DFT results

Ru-doped Σ5 (001) twist grain boundary in fcc Ir, substituting on the most compressed Ir site, one solute atom per 0.74 nm² / DFT (r2SCAN) (remark: this method missed its lab check) / segregation energy relative to a substitutional site in bulk Ir (negative = favorable segregation) -0.01 eV
β-Ga2O3, substitutional Re on the Ga site (Re_Ga), on the Ga site with 4 O neighbours at a mean 1.84 Å, net spin 0 μB at charge +4 and 1 μB at charge +3, in a metastable form at charge +3 / DFT (r2SCAN) (remark: such values missed their lab check) / E(q = +4, Req of q = +3) − E(q = +4, Req of q = +4) 1.11 eV / E(q = +3, Req of q = +4) − E(q = +3, Req of q = +3) 1.55 eV
third transition state in the aqueous oxidation of the In-P bond of In(OH)2(H2O)-PH2 (a cluster model of InP) by HO2⁻, 3 further explicit waters, etchant at 1 mol/L, multistep oxidation; at this point: In-P breaks and H transfer / B3LYP-D4/C-PCM / In–P(leaving group) distance 2.813 angstrom / magnitude of the imaginary wavenumber 577 cm⁻¹
Ru2Si (Pnma), free-standing 0.61 nm diameter [010] nanowire, 9 atoms per repeat, as Ru6Si3, 300 K, current along the wire / PBEsol on rescaled r2SCAN geometries (remark: not checked against measurements) / conductance in the ballistic limit 3.24 G₀ / ballistic electrical conductance divided by cross-section area 0.867 ×10¹⁵ S/m² / bulk-normalized ballistic conductance per area 1.15 / CRTA conductivity divided by the bulk value at identical τ 0.778 / percentage of ballistic conductance carried by majority-spin electrons 50 %